* Y2Si2O7 with an amorphous structure, reaction Si-O + NH3 → Si-NH2 + H-O of one molecule with one Si-O bond, in the product, for one typical 1.64 Å Si–O bond, with the attacked Si bonded to 4 O and the leaving O to 2 Si and 1 Y at 101° and 121° to the bond: r²SCAN+rVV10 (remark: a learned potential made the glass; other bonds change too) Bader effective charge of the Si being attacked 3.21 e, net atomic charge of the leaving O from Bader analysis -1.53 e, atoms-in-molecules (AIM) net charge of the molecule's nitrogen -1.65 e, Bader charge on the transferred H atom 0.66 e
* SiOₓ glass (x = 1.75, simulated as Si40O70), reaction Si-O + H2 → Si-H + H-O of one molecule with one Si-O bond, at the saddle point, site: 1.63 Å Si–O bond selected for low product energy, Si coordinated by 4 O, leaving O by 2 Si, angle to the bond 139°: r²SCAN+rVV10 (remark: the glass is a bond-switching model) Bader effective charge of the Si being attacked 3.21 e, net atomic charge of the leaving O from Bader analysis -1.52 e, Bader charge q of the attacking H from the incoming molecule -0.53 e, Bader charge on the transferred H atom 0.48 e
* amorphous SiOCN with 11% H (modelled as Si40O40N18C10H14), reaction Si-N + H2S → Si-SH + H-N of one molecule with one Si-N bond, at one 1.75 Å bond picked for a low product, with the attacked Si bonded to 2 O and 2 N, and the leaving N to 3 Si at angles of 125° and 126° to the bond, with the molecule beside it, before it reacts: r²SCAN+rVV10 (remark: the glass is a bond-switching model) Bader effective charge of the Si being attacked 3.18 e, net atomic charge of the leaving N from Bader analysis -2.29 e, atoms-in-molecules (AIM) net charge of the molecule's sulfur -0.02 e, Bader charge on the transferred H atom 0.03 e
* Hf2Si2O5N2 with an amorphous structure, reaction Si-O + HCl → Si-Cl + H-O of one molecule with one Si-O bond, at one 1.6 Å bond picked for a low transition state and for a low product, with the attacked Si bonded to 3 O and 1 N, and the leaving O to 1 Si and 1 Hf at an angle of 137° to the bond, before the molecule comes: r²SCAN+rVV10 (remark: a learned potential made the glass) Bader effective charge of the Si being attacked 3.18 e, net atomic charge of the leaving O from Bader analysis -1.48 e
* amorphous carbon-doped silicon oxide (SiCOH) with a methyl/Si molar ratio of one third (represented by Si30C10O55H30), reaction Si-O + CH3OH → Si-OCH3 + H-O of one molecule with one Si-O bond, at the saddle point for breaking one 1.62 Å bond between the attacked Si (bonded to 4 O) and the leaving O (bonded to 2 Si, bond angle 122°), selected for its low transition state: r²SCAN+rVV10 (remark: the glass is a bond-switching model; a higher saddle may lie on the way) Bader effective charge of the Si being attacked 3.26 e, net atomic charge of the leaving O from Bader analysis -1.55 e, atoms-in-molecules (AIM) net charge of the molecule's oxygen -1.36 e, Bader charge on the transferred H atom 0.66 e
* Si4O5N2 with an amorphous structure, reaction Si-N + H2 → Si-H + H-N of one molecule with one Si-N bond, at one 1.73 Å bond picked as typical, with the attacked Si bonded to 2 O and 2 N, and the leaving N to 3 Si at angles of 131° and 131° to the bond, before the molecule comes: r²SCAN+rVV10 (remark: a learned potential made the glass) Bader effective charge of the Si being attacked 3.19 e, net atomic charge of the leaving N from Bader analysis -2.29 e
* hydrogenated a-SiCN containing 21 atom % H (Si46N32C26H28 supercell), reaction Si-H + HCl → Si-Cl + H2 of one molecule with one Si-H bond, at one 1.49 Å bond picked for a low transition state and for a low product, with the attacked Si bonded to 1 H, 2 N and 1 C, and the leaving H to 1 Si, at the transition state: r²SCAN+rVV10 (remark: the glass is a bond-switching model) Bader effective charge of the Si being attacked 2.85 e, net atomic charge of the leaving H from Bader analysis -0.35 e, atoms-in-molecules (AIM) net charge of the molecule's chlorine -0.65 e, Bader charge on the transferred H atom 0.21 e
* Al2SiO5 with an amorphous structure, reaction Si-O + HCl → Si-Cl + H-O of one molecule with one Si-O bond, single reactive Si–O bond (1.57 Å, chosen for low TS energy), attacked Si coordinated to 4 O, leaving O coordinated to 1 Si and 1 Al, making 134° with the bond, in the post-reaction structure: r²SCAN+rVV10 (remark: a learned potential made the glass; other bonds change too; the attacked bond doesn't fully break) Bader effective charge of the Si being attacked 3.21 e, net atomic charge of the leaving O from Bader analysis -1.52 e, atoms-in-molecules (AIM) net charge of the molecule's chlorine -0.77 e, Bader charge on the transferred H atom 0.68 e
* MgSiO3 with an amorphous structure, reaction Si-O + HCl → Si-Cl + H-O of one molecule with one Si-O bond, a single Si–O bond of 1.63 Å picked for a low-lying TS, where the attacked Si has 4 O neighbours and the leaving O has 1 Si and 2 Mg, inclined at 113° and 127° to the bond, in the reacted structure: r²SCAN+rVV10 (remark: a learned potential made the glass; other bonds change too; the molecule falls apart with no barrier; the attacked bond doesn't fully break) Bader effective charge of the Si being attacked 3.21 e, net atomic charge of the leaving O from Bader analysis -1.51 e, atoms-in-molecules (AIM) net charge of the molecule's chlorine -0.81 e, Bader charge on the transferred H atom 0.66 e
* SiOₓ glass (x = 1.5, simulated as Si44O66), reaction Si-Si + HCl → Si-Cl + H-Si of one molecule with one Si-Si bond, at one 2.38 Å bond picked for a low transition state, with the attacked Si bonded to 3 O and 1 Si, and the leaving Si to 2 O and 2 Si at angles of 108°, 108° and 115° to the bond, with the molecule beside it, before it reacts: r²SCAN+rVV10 (remark: the glass is a bond-switching model) Bader effective charge of the Si being attacked 2.41 e, net atomic charge of the leaving Si from Bader analysis 1.81 e, atoms-in-molecules (AIM) net charge of the molecule's chlorine -0.35 e, Bader charge on the transferred H atom 0.34 e
* a-Si:H (10% H, H12Si108 cell), reaction Si-Si + CH3OH → Si-OCH3 + H-Si of one molecule with one Si-Si bond, at one 2.43 Å bond picked for a low product, with the attacked Si bonded to 4 Si, and the leaving Si to 4 Si at angles of 62°, 91° and 119° to the bond, with the molecule beside it, before it reacts: r²SCAN+rVV10 (remark: a learned potential made the glass) Bader effective charge of the Si being attacked -0.16 e, net atomic charge of the leaving Si from Bader analysis -0.07 e, atoms-in-molecules (AIM) net charge of the molecule's oxygen -1.24 e, Bader charge on the transferred H atom 0.56 e
* amorphous SiO2 with one OH group per six Si atoms (Si36O75H6 model), reaction Si-OH + CH3OH → Si-OCH3 + H2O of one molecule with one Si-OH bond, at one 1.62 Å bond picked for a low product, with the attacked Si bonded to 4 O, and the leaving O to 1 H and 1 Si at an angle of 115° to the bond, in the product: r²SCAN+rVV10 (remark: the glass is a bond-switching model) Bader effective charge of the Si being attacked 3.26 e, atoms-in-molecules (AIM) net charge of the molecule's oxygen -1.39 e
* amorphous silicon oxycarbide with 9% C and no H (modelled as Si42C10O64), reaction Si-C + H2S → Si-SH + H-C of one molecule with one Si-C bond, at one 1.88 Å bond picked as typical, with the attacked Si bonded to 2 O and 2 C, and the leaving C to 4 Si at angles of 87°, 109° and 139° to the bond, with the molecule beside it, before it reacts: r²SCAN+rVV10 (remark: the glass is a bond-switching model) Bader effective charge of the Si being attacked 3.02 e, net atomic charge of the leaving C from Bader analysis -2.75 e, atoms-in-molecules (AIM) net charge of the molecule's sulfur 0.07 e, Bader charge on the transferred H atom -0.04 e
* TiSi2O6 with an amorphous structure, reaction Si-O + NH3 → Si-NH2 + H-O of one molecule with one Si-O bond, initial state, molecule next to a typical 1.6 Å bond, attacked Si [4 O], leaving O [1 Si, 2 Ti, 100° and 151° to the bond]: r²SCAN+rVV10 (remark: a learned potential made the glass; other bonds change too) Bader effective charge of the Si being attacked 3.23 e, net atomic charge of the leaving O from Bader analysis -1.48 e, atoms-in-molecules (AIM) net charge of the molecule's nitrogen -1.25 e, Bader charge on the transferred H atom 0.45 e
* Si52N56H16 supercell representing Si-rich amorphous SiN:H with 13 at% H, reaction Si-Si + H2 → Si-H + H-Si of one molecule with one Si-Si bond, at one 2.37 Å bond picked for a low product, with the attacked Si bonded to 3 N and 1 Si, and the leaving Si to 3 N and 1 Si at angles of 98°, 98° and 117° to the bond, in the product: r²SCAN+rVV10 (remark: the glass is a bond-switching model) Bader effective charge of the Si being attacked 2.97 e, net atomic charge of the leaving Si from Bader analysis 2.94 e, Bader charge q of the attacking H from the incoming molecule -0.71 e, Bader charge on the transferred H atom -0.66 e
* a-SiBCN (8 at.% H, Si28B24N54C8H10 supercell), reaction Si-N + HBr → Si-Br + H-N of one molecule with one Si-N bond, at a single 1.76 Å bond chosen for a low-lying transition state, where the attacked Si has 4 N neighbours and the leaving N has 1 H and 2 Si neighbours at 123° and 123° to that bond, in the product: r²SCAN+rVV10 (remark: the glass is a bond-switching model; the molecule splits at another bond first; the attacked bond doesn't fully break) Bader effective charge of the Si being attacked 2.92 e, net atomic charge of the leaving N from Bader analysis -1.65 e, atoms-in-molecules (AIM) net charge of the molecule's bromine -0.68 e, Bader charge on the transferred H atom 0.45 e
* porous low-k organosilicate glass (SiCOH) with two methyl groups per three Si atoms (simulated as Si27C18O45H54), reaction Si-O + H2S → Si-SH + H-O of one molecule with one Si-O bond, TS, one typical site with d(Si–O) = 1.63 Å and ∠Si–O–Si = 143° before reaction, attacked Si bound to 3 O + 1 C, leaving O to 2 Si: r²SCAN+rVV10 (remark: the glass is a bond-switching model) Bader effective charge of the Si being attacked 2.99 e, net atomic charge of the leaving O from Bader analysis -1.51 e, atoms-in-molecules (AIM) net charge of the molecule's sulfur -0.56 e, Bader charge on the transferred H atom 0.64 e
* hydrogenated a-SiC containing 42 atom % H (Si40C44H60 supercell), reaction Si-Si + H2S → Si-SH + H-Si of one molecule with one Si-Si bond, at one 2.39 Å bond picked for a low product, with the attacked Si bonded to 2 C and 2 Si, and the leaving Si to 1 H, 2 C and 1 Si at angles of 98°, 116° and 116° to the bond, at the transition state: r²SCAN+rVV10 (remark: the glass is a bond-switching model; other bonds change too) Bader effective charge of the Si being attacked 1.85 e, net atomic charge of the leaving Si from Bader analysis 2.31 e, atoms-in-molecules (AIM) net charge of the molecule's sulfur -0.37 e, Bader charge on the transferred H atom -0.47 e